{"formula": "W₂SeTe₃", "sg": "P3m1, trigonal", "case": "at 4 GPa", "xc": "PBE+D3(BJ)", "volume [Å³ per atom]": 21.7}
{"formula": "CdZn₂S₃", "sg": "P3m1, trigonal", "case": "-3.6% uniaxial strain along [1-100]", "xc": "RPBE", "calculated smallest direct gap [eV]": 1.492}
{"formula": "TaNbVN₃", "sg": "P-6m2, hexagonal", "case": "P-6m2 order with 14% unlike pairs", "xc": "PET-MAD-S 1.6 (machine-learned potential)", "volume [Å³ per atom]": 10.1}
{"formula": "RbLiTa₂O₆", "sg": "Pmm2, orthorhombic", "xc": "GGA-PBE", "calculated smallest direct gap [eV]": 2.511}